DFT results

According to ωB97M-V//PBE0-D3(BJ), the gas-phase reaction RuCp(dmpd) + H2 → Ru(dmpd)H + CpH (dmpd: 2,4-dimethylpentadienyl) (remark: not checked against measurements) has a reaction enthalpy change, ΔH_rxn (298 K) of 294.2 kJ/mol, a reaction free energy at 298 K and 1 bar of 273 kJ/mol, a reaction free energy at 500 K and 1 bar of 259 kJ/mol and a reaction free energy at 700 K and 1 bar of 245 kJ/mol.
At the r2SCAN meta-GGA level, a-Al2O3 sandwiched between two Mo(110) electrodes (interface-1) (remark: one small model of the interface; the same calculation in HSE06 failed its lab check on electron barriers) shows a p-type Schottky barrier height (Fermi level to oxide VBM) of 2.84 eV.